First-principles data

When W2VTi (F-43m) is calculated with DFT (r2SCAN), the average partial charge on titanium by Bader partitioning is 1.20 e, the average partial charge on vanadium by Bader partitioning is 0.65 e and the average partial charge on tungsten by Bader partitioning is -0.92 e. We ran DFT (r2SCAN) on ordered ScSb0.5P0.5 (R-3m) and found that its average partial charge on scandium by Bader partitioning is 1.64 e, its average partial charge on antimony by Bader partitioning is -1.46 e and its average partial charge on phosphorus by Bader partitioning is -1.82 e. We ran DFT (r2SCAN) on Pt8La2Si (Amm2) and found that its average partial charge on lanthanum by Bader partitioning is 1.77 e, its average partial charge on platinum by Bader partitioning is -0.66 e and its average partial charge on silicon by Bader partitioning is 1.73 e. When NbScC2 (P63/mmc) is calculated with DFT (r2SCAN), the average partial charge on scandium by Bader partitioning is 1.70 e, the average partial charge on niobium by Bader partitioning is 1.83 e and the average partial charge on carbon by Bader partitioning is -1.76 e. We ran r2SCAN+U on WFeZn2O6 (P21/c) and found that its average partial charge on zinc by Bader partitioning is 1.38 e, its average partial charge on iron by Bader partitioning is 1.51 e, its average partial charge on tungsten by Bader partitioning is 3.21 e and its average partial charge on oxygen by Bader partitioning is -1.25 e. When La2Zn6Ge3 (P-62m) is calculated with DFT (r2SCAN), the average partial charge on lanthanum by Bader partitioning is 1.44 e, the average partial charge on zinc by Bader partitioning is 0.03 e and the average partial charge on germanium by Bader partitioning is -1.01 e. When GaAu8 (Immm) is calculated with DFT (r2SCAN), the average partial charge on gold by Bader partitioning is -0.09 e and the average partial charge on gallium by Bader partitioning is 0.75 e. We ran DFT (r2SCAN) on AuRhLaSi2 (I-4m2) and found that its average partial charge on lanthanum by Bader partitioning is 1.58 e, its average partial charge on rhodium by Bader partitioning is -0.76 e, its average partial charge on gold by Bader partitioning is -1.02 e and its average partial charge on silicon by Bader partitioning is 0.10 e. We ran DFT (r2SCAN) on CuPtHf (Cmcm) and found that its average partial charge on hafnium by Bader partitioning is 1.85 e, its average partial charge on platinum by Bader partitioning is -1.76 e and its average partial charge on copper by Bader partitioning is -0.09 e. We ran DFT (r2SCAN) on ZnPd7P2 (I4/mmm) and found that its average partial charge on palladium by Bader partitioning is -0.09 e, its average partial charge on zinc by Bader partitioning is 0.56 e and its average partial charge on phosphorus by Bader partitioning is 0.05 e. When Ba6Sb2AsN (P21/c) is calculated with r2SCAN+rVV10, the average partial charge on barium by Bader partitioning is 1.26 e, the average partial charge on antimony by Bader partitioning is -1.89 e, the average partial charge on arsenic by Bader partitioning is -1.87 e and the average partial charge on nitrogen by Bader partitioning is -1.90 e. When Pd9Ti2Zr (P4/mmm) is calculated with DFT (r2SCAN), the average partial charge on zirconium by Bader partitioning is 1.81 e, the average partial charge on titanium by Bader partitioning is 1.57 e and the average partial charge on palladium by Bader partitioning is -0.55 e. We ran DFT (r2SCAN) on Ti2Nb3Mo4 (P-3m1) and found that its average partial charge on titanium by Bader partitioning is 1.15 e, its average partial charge on niobium by Bader partitioning is 0.30 e and its average partial charge on molybdenum by Bader partitioning is -0.80 e. We ran DFT (r2SCAN) on PdFeSb4 (P2/m) and found that its average partial charge on iron by Bader partitioning is 0.01 e, its average partial charge on palladium by Bader partitioning is -0.50 e and its average partial charge on antimony by Bader partitioning is 0.12 e. When KBiSnCl6 (P42nm) is calculated with r2SCAN+rVV10, the average partial charge on potassium by Bader partitioning is 0.86 e, the average partial charge on bismuth by Bader partitioning is 1.77 e, the average partial charge on tin by Bader partitioning is 1.39 e and the average partial charge on chlorine by Bader partitioning is -0.67 e. We ran r2SCAN+rVV10 on FrSnSb (P63mc) and found that its average partial charge on francium by Bader partitioning is 0.68 e, its average partial charge on tin by Bader partitioning is 0.01 e and its average partial charge on antimony by Bader partitioning is -0.69 e.